Simulation summary

## TON-type SiO2 with 2 CF2 bridges
PBE-D4 results
stiffness under even strain: 28.9 GPa
refractive index: 1.462
static permittivity: 3.69

## ZIF built from Zn nodes and linkers having F in position 2 and N in positions 4 and 5
The DFT code (rVV10) results
stiffness under even strain: 9.79 GPa
static permittivity: 1.95
density: 0.925 g/cm³

## ZIF built from Be nodes and linkers having F in position 2 and N in positions 4 and 5
PBE-D4 results
stiffness under even strain: 14.8 GPa
static permittivity: 1.91
density: 0.963 g/cm³

## GaY[Rh(CN)<sub>6</sub>]2
PBE-D3 results
stiffness under even strain: 24.4 GPa
binding of H2O: 51.2 kJ/mol
largest sphere that fits: 3.51 Å

## ATO-type SiGeO4 with 6 CF2 bridges
The DFT code (rVV10) results
stiffness under even strain: 28.6 GPa
static permittivity: 4.80
density: 2.85 g/cm³

## ZIF built from Zn nodes and linkers having Br in position 2 and N in positions 4 and 5
r2SCAN-D4 results
stiffness under even strain: 10.9 GPa
largest sphere that fits: 10.1 Å

## ZIF built from Be nodes and linkers having Cl in position 2 and H in positions 4 and 5
PBE-D3 results
stiffness under even strain: 14.4 GPa
static permittivity: 2.21
density: 1.10 g/cm³

## ITW SiGeO<sub>4</sub> (1 NH linkages)
The DFT code (rVV10) results
stiffness under even strain: 12.9 GPa
static permittivity: 4.43
density: 2.60 g/cm³

## LaY[Co(CN)<sub>6</sub>]2 framework at an applied strain of −0.5%
PBE-D3 results
stiffness under even strain: 18.5 GPa
binding of H2: 12.5 kJ/mol
largest sphere that fits: 3.95 Å